Calculations on the reaction Zr-O + H2O → Zr-OH + H-O of one molecule with one Zr-O bond in a-ZrO2 (molecule-free starting geometry, one bond chosen for a low-lying saddle point: length 1.99 Å, target Zr attached to 6 O, departing O attached to 2 Zr at 119° relative to the bond) with r2SCAN+rVV10 (remark: a learned potential made the glass) yield a net atomic charge on the attacked Zr (Bader) of 2.61 e and a net atomic charge of the leaving O from Bader analysis of -1.27 e.